First-principles data

| Crystal | Space group | Case | Method | Remark | Total magnetic moment per atom [Bohr magnetons per atom] |
|---|---|---|---|---|---|
| trigonal Fe$_7$Co$_2$ | #164 | (0001) biaxial strain, ε = +1.5% | HSE | - | 2.58 |
| trigonal Zr$_3$CrSe$_8$ | #164 | - | r2SCAN+rVV10 | - | 0.22 |
| hexagonal Y$_3$Mn$_2$In$_3$ | #189 | - | WC | - | 0.74 |
| tetragonal Mn$_2$VGa$_3$ | #123 | - | r²SCAN | - | 0.00 |
| Pt4PdCo7 | P-1 | - | BEEF-vdW | - | 1.18 |
| tetragonal Fe$_5$B$_2$Ga | #140 | - | r²SCAN | - | 1.41 |
| SmCo3B | Pm-3m | on the lattice of SmRh3B | PBEsol+SOC | - | 1.22 |
| GdVO4 | I41/amd | -1.6% uniaxial strain along [001] | GGA-PBEsol | - | 1.17 |
| CrZn12 | Im-3 | - | optB88-vdW | not the ground state | 0.18 |
| triclinic Ba$_2$MnN$_3$ | #2 | - | WC | - | 0.00 |
| orthorhombic CrCu$_3$ | #59 | same cell size and shape as CrRh$_3$ | GGA-PBEsol | - | 0.92 |
| Mn3CuAl4 | Pmmm | -1.2% biaxial strain in the (001) plane | BLYP | - | 0.62 |
| TaIrCo4 | F-43m | -1.5% biaxial strain in the (001) plane | HSE | - | 1.31 |
| trigonal W$_3$VS$_2$Se$_4$Te$_2$ | #156 | - | DFT-LDA | doubtful: the smearing may have much effect on the result | 0.00 |
| tetragonal Fe$_4$IrAl$_5$ | #123 | - | MS-B86bl | - | 0.25 |
| PbOsF6 | R-3 | - | HISS | - | 0.25 |